With HSE06, we obtain for V_O + H near the interface of a-SiO2 on a-InGaZnO4 (in the amorphous SiO2, 5.6 Å away from interface 1) (remark: one site in one model; the passivant doesn't stay bonded at the defect; its depth differs with its charge) a M_tot (spin) for charge state +3 of 0.00 Bohr magnetons, a H–O bond length, the shortest bond of the H atom, in charge state +3 of 0.990 angstrom and an IAO charge of the H atom, charge state +3 of 0.41 e. Calculations on a Si vacancy near the interface of pseudomorphic Si0.5Ge0.5 on Si(001) (0.7 Å into the Si from interface 1, at a site bonded to 1 Ge + 3 Si) with HSE06 (remark: one site in one model; the defect moves or rebonds away from this site) yield a M_tot (spin) for charge state -2 of 0.00 Bohr magnetons and a shortest Si-Si distance across the vacancy in charge state -2 of 2.41 angstrom. Calculations on an isolated Al atom dissolved in a-SiOₓ of composition x = 1.75 (q = 0, cell-to-cell mean) with r2SCAN (remark: the glass is a bond-switching model) yield an initial-state total magnetic moment for migration of 1 Bohr magnetons, an Al nearest-neighbor distance before migration of 1.69 angstrom and an E_strain(IS) of the amorphous host, migration of 11.52 eV. With HSE06, we obtain for interstitial O near the interface of amorphous Al2O3 on amorphous InGaZnO4 (3.9 Å into the amorphous InGaZnO4 from interface 1, bonded to 1 Ga + 2 O at charge +2, bonded to 1 Ga + 2 In at charge -2) (remark: one site in one model; its depth differs with its charge) a M_tot (spin) for charge state +1 of 1 Bohr magnetons, a nearest-neighbour distance of the O atom (O–O), q = +1 of 1.296 angstrom, an IAO charge of the O atom, charge state +1 of -0.20 e and a Hirshfeld spin on the main spin-bearing atom, O, q = +1 of 0.47 Bohr magnetons. Calculations on the Sn adatom defect in free-standing monolayer MoTe2 (2H phase) with HSE06 (remark: the spin is unsure; may be a broken-symmetry spin state; such sites, shapes and spins missed their lab check) yield a net spin magnetic moment (q = -1) of 3 Bohr magnetons. Calculations on Pt on Mo's site beside an adatom of H in free-standing monolayer 2H-MoS2 with HSE06 (remark: such sites, shapes and spins missed their lab check) yield a net spin magnetic moment (q = +2) of 1 Bohr magnetons, a distance from Pt to the nearest S atom, charge state q = +2 of 2.31 angstrom, an atomic charge of Pt by Bader partitioning, total charge +2 of 0.15 e, a distance from H to the nearest S atom, charge state q = +2 of 1.35 angstrom, a perpendicular height of the H atom above the sheet's outermost atomic plane for q = +2 of 1.18 angstrom and an atomic charge of H by Bader partitioning, total charge +2 of 0.04 e. Calculations on O_i near the a-HfO2/a-InGaZn4O7 interface (on the a-HfO2 side, 1.2 Å from interface 1, bonds: 2 O at charge +2, 2 Hf and 1 Zn at charge -2) with HSE06 (remark: one site in one model; the defect moves or rebonds away from this site) yield a M_tot (spin) for charge state -1 of 1 Bohr magnetons, an O–Hf bond length, the shortest bond of the O atom, in charge state -1 of 1.984 angstrom, an IAO charge of the O atom, charge state -1 of -0.87 e and a Hirshfeld spin on the main spin-bearing atom, O, q = -1 of 0.56 Bohr magnetons. With HSE06, we obtain for H interstitial defect in the vicinity of the nitrided SiO2/4H-SiC{0001} polar-face interface (4.9 Å into the 4H-SiC from interface 1, the Si face, (0001), of 4H-SiC against nitrided SiO2, bonded to 1 C + 1 Si at charge +1, bonded to 4 Si at charge -1) (remark: one site in one model) a M_tot (spin) for charge state 0 of 1 Bohr magnetons, an IAO charge of the H atom, charge state 0 of 0.01 e and a Hirshfeld spin on the main spin-bearing atom, H, q = 0 of 0.27 Bohr magnetons. Calculations on V_O + N near the interface of a-Al2O3 on a-InGaZn4O7 (in the amorphous Al2O3, 1.9 Å away from interface 1) with HSE06 (remark: one site in one model) yield a M_tot (spin) for charge state +1 of 0.00 Bohr magnetons, a N–O bond length, the shortest bond of the N atom, in charge state +1 of 1.489 angstrom and an IAO charge of the N atom, charge state +1 of -0.75 e. Calculations on an O vacancy near the interface of amorphous Al2O3 on amorphous SiO2 (5.2 Å into the amorphous Al2O3 from interface 1, at a site bonded to 4 Al) with HSE06 (remark: one site in one model) yield a M_tot (spin) for charge state -1 of 1 Bohr magnetons, a shortest Al-Al distance across the vacancy in charge state -1 of 2.83 angstrom and a Hirshfeld spin on the main spin-bearing atom, Al, q = -1 of 0.17 Bohr magnetons. Calculations on Ti_Zr defect in a free-standing 1T-ZrS2 monolayer with HSE06 (remark: such sites, shapes and spins missed their lab check) yield a net spin magnetic moment (q = -1) of 1 Bohr magnetons, a distance from Ti to the nearest S atom, charge state q = -1 of 2.49 angstrom and an atomic charge of Ti by Bader partitioning, total charge -1 of 1.77 e. With HSE06, we obtain for the Ru adatom defect in free-standing monolayer MoSe2 (2H phase) (remark: the same atoms are lower as another defect; such sites, shapes and spins missed their lab check) a net spin magnetic moment (q = +1) of 3 Bohr magnetons, a distance from Ru to the nearest Se atom, charge state q = +1 of 2.48 angstrom, a perpendicular height of the Ru atom above the sheet's outermost atomic plane for q = +1 of 1.51 angstrom, an atomic charge of Ru by Bader partitioning, total charge +1 of 0.47 e, a net spin magnetic moment (q = 0) of 2 Bohr magnetons and a distance from Ru to the nearest Se atom, charge state q = 0 of 2.37 angstrom. Calculations on O on S's site in free-standing monolayer SnS (puckered) with HSE06 (remark: such sites, shapes and spins missed their lab check) yield a net spin magnetic moment (q = -2) of 0.0 Bohr magnetons, a distance from O to the nearest Sn atom, charge state q = -2 of 2.07 angstrom and an atomic charge of O by Bader partitioning, total charge -2 of -1.35 e. With HSE06, we obtain for H_i near the a-HfO2/a-InGa3Zn2O8 interface (on the a-InGa3Zn2O8 side, 0.6 Å from interface 2, bonds: 1 O at charge +1, 1 Ga and 1 Hf at charge -1) (remark: one site in one model) a M_tot (spin) for charge state 0 of 1 Bohr magnetons, a H–Ga bond length, the shortest bond of the H atom, in charge state 0 of 1.612 angstrom, an IAO charge of the H atom, charge state 0 of -0.23 e and a Hirshfeld spin on the main spin-bearing atom, O, q = 0 of 0.79 Bohr magnetons. Calculations on a Si dangling bond (backed by three O) with added Cl near the interface of SiO2 on Si(001) (in the amorphous SiO2, 3.1 Å away from interface 1) with HSE06 (remark: one site in one model) yield a M_tot (spin) for charge state 0 of 0.00 Bohr magnetons, a Cl–Si bond length, the shortest bond of the Cl atom, in charge state 0 of 2.034 angstrom and an IAO charge of the Cl atom, charge state 0 of -0.28 e. With HSE06, we obtain for an in-plane V_Se–V_Se divacancy in free-standing monolayer 1T-PtSe2 (remark: such sites, shapes and spins missed their lab check) a net spin magnetic moment (q = +2) of 0.0 Bohr magnetons, a net spin magnetic moment (q = +1) of 1 Bohr magnetons, a net spin magnetic moment (q = 0) of 0.0 Bohr magnetons and a net spin magnetic moment (q = -1) of 1 Bohr magnetons. Calculations on V_O + N near the interface of a-Al2O3 on a-InGa3Zn2O8 (in the amorphous InGa3Zn2O8, 1.1 Å away from interface 1) with HSE06 (remark: one site in one model) yield a M_tot (spin) for charge state +2 of 1 Bohr magnetons, a N–O bond length, the shortest bond of the N atom, in charge state +2 of 1.335 angstrom, an IAO charge of the N atom, charge state +2 of -0.28 e and a Hirshfeld spin on the main spin-bearing atom, N, q = +2 of 0.62 Bohr magnetons. Calculations on vanadium on B's site in free-standing monolayer h-BN with HSE06 (remark: such sites, shapes and spins missed their lab check) yield a net spin magnetic moment (q = +1) of 1 Bohr magnetons, a distance from V to the nearest N atom, charge state q = +1 of 1.75 angstrom, an atomic charge of V by Bader partitioning, total charge +1 of 1.82 e, a net spin magnetic moment (q = 0) of 2 Bohr magnetons, a distance from V to the nearest N atom, charge state q = 0 of 1.83 angstrom and an atomic charge of V by Bader partitioning, total charge 0 of 1.60 e. With HSE06, we obtain for an N vacancy near the interface of SiO2 on the polar faces of GaN (3.9 Å into the GaN from interface 1, the Ga face, (0001), of GaN against SiO2, at a site bonded to 4 Ga) (remark: one site in one model) a M_tot (spin) for charge state +2 of 1 Bohr magnetons, a shortest Ga-Ga distance across the vacancy in charge state +2 of 3.48 angstrom and a Hirshfeld spin on the main spin-bearing atom, Ga, q = +2 of 0.17 Bohr magnetons. Calculations on a Ge vacancy near the SiO2/Si0.75Ge0.25(001) interface (Si0.75Ge0.25 strained to Si) (z = 7.7 Å into Si0.75Ge0.25, with z = 0 at interface 1, site surrounded by 1 Ge and 3 Si nearest neighbours) with HSE06 (remark: one site in one model) yield a M_tot (spin) for charge state -1 of 1 Bohr magnetons, a shortest Si-Si distance across the vacancy in charge state -1 of 2.73 angstrom and a Hirshfeld spin on the main spin-bearing atom, Si, q = -1 of 0.42 Bohr magnetons. With HSE06, we obtain for an interface-adjacent O vacancy in the Al2O3/4H-SiC(0001) heterostructure (Al2O3/4H-SiC interface #2 (C-face, (000-1)), 2.2 Å on the amorphous Al2O3 side, bonded to 3 Al) (remark: one site in one model) a M_tot (spin) for charge state +2 of 0.00 Bohr magnetons and a shortest Al-Al distance across the vacancy in charge state +2 of 3.22 angstrom. With HSE06, we obtain for interstitial O atom in the vicinity of the SiO2/Si3N4 interface (distance to interface 1 = 1.9 Å, in a-SiO2, CN(Si) = 2 at q = +2, CN(Si) = 2 at q = -2) (remark: one site in one model; the defect moves or rebonds away from this site) a M_tot (spin) for charge state +2 of 0.00 Bohr magnetons, an O–Si bond length, the shortest bond of the O atom, in charge state +2 of 1.591 angstrom and an IAO charge of the O atom, charge state +2 of -0.91 e. Calculations on tin atom replacing tungsten next to a missing selenium atom in a free-standing 2H-WSe2 monolayer with HSE06 (remark: the spin is unsure; may be a broken-symmetry spin state; such sites, shapes and spins missed their lab check) yield a net spin magnetic moment (q = 0) of 0.0 Bohr magnetons. Calculations on a Si DB backed by three Si atoms near the Si(001)/Al2O3 interface (0.9 Å deep in Si, interface 1, top Al2O3/Si(001) interface) with HSE06 (remark: one site in one model) yield a M_tot (spin) for charge state -1 of 0.00 Bohr magnetons, a nearest-neighbour distance of the Si atom (Si–Si), q = -1 of 2.315 angstrom and an IAO charge of the Si atom, charge state -1 of -0.22 e. Calculations on substitutional chlorine on the sulfur sublattice of a suspended 2H-WS2 monolayer at 2% compressive biaxial strain with HSE06 (remark: such sites, shapes and spins missed their lab check) yield a net spin magnetic moment (q = -1) of 0.0 Bohr magnetons, a distance from Cl to the nearest W atom, charge state q = -1 of 2.58 angstrom and an atomic charge of Cl by Bader partitioning, total charge -1 of -0.56 e. With HSE06, we obtain for nitrogen vacancy near the interface of silicon (111) with Si3N4 (3-coordinated site (all Si) in amorphous Si3N4, 2.2 Å away from interface 2) (remark: one site in one model) a M_tot (spin) for charge state 0 of 1 Bohr magnetons, a shortest Si-Si distance across the vacancy in charge state 0 of 2.55 angstrom and a Hirshfeld spin on the main spin-bearing atom, Si, q = 0 of 0.25 Bohr magnetons. Calculations on an N vacancy near the interface of Si4O5N2 on Si(001) (1.0 Å into the amorphous Si4O5N2 from interface 2, at a site bonded to 3 Si) with HSE06 (remark: one site in one model; the defect moves or rebonds away from this site) yield a M_tot (spin) for charge state 0 of 1 Bohr magnetons, a shortest Si-Si distance across the vacancy in charge state 0 of 2.88 angstrom and a Hirshfeld spin on the main spin-bearing atom, Si, q = 0 of 0.48 Bohr magnetons. Calculations on V_O + F near the interface of a-HfO2 on a-In3GaZn2O8 (in the amorphous In3GaZn2O8, 0.5 Å away from interface 1) with HSE06 (remark: one site in one model) yield a M_tot (spin) for charge state +1 of 0.00 Bohr magnetons, a F–Zn bond length, the shortest bond of the F atom, in charge state +1 of 1.99 angstrom and an IAO charge of the F atom, charge state +1 of -0.59 e. With HSE06, we obtain for Cl_S defect in a free-standing 1T-SnS2 monolayer (remark: a carrier spreads over the cell; such sites, shapes and spins missed their lab check) a net spin magnetic moment (q = 0) of 1 Bohr magnetons, a distance from Cl to the nearest Sn atom, charge state q = 0 of 2.77 angstrom and an atomic charge of Cl by Bader partitioning, total charge 0 of -0.65 e. Calculations on one H2 molecule on free-standing graphene with a single C vacancy (dissociated and chemisorbed) with rev-vdW-DF2 on r2SCAN+rVV10 geometries (remark: one such state, which may not be the lowest) yield a net spin magnetisation of 2 Bohr magnetons. Calculations on an As dangling bond (backed by one Al, one Ga and one In) with added H near the interface of Al2O3 on As-terminated In0.5Ga0.5As(001) (top interface Al2O3/In0.5Ga0.5As(001) with As termination, no. 1, 1.1 Å on the In0.5Ga0.5As side) with HSE06 (remark: one site in one model) yield a M_tot (spin) for charge state 0 of 0.00 Bohr magnetons. Calculations on an N-Si2 dangling bond near the polar Al0.25Ga0.75N/Si3N4 interfaces (3.3 Å into the amorphous Si3N4 from interface 1, the metal face, (0001), of Al0.25Ga0.75N against Si3N4) with HSE06 (remark: one site in one model; the defect moves or rebonds away from this site) yield a M_tot (spin) for charge state -1 of 0.00 Bohr magnetons, a N–Si bond length, the shortest bond of the N atom, in charge state -1 of 1.707 angstrom and an IAO charge of the N atom, charge state -1 of -1.14 e.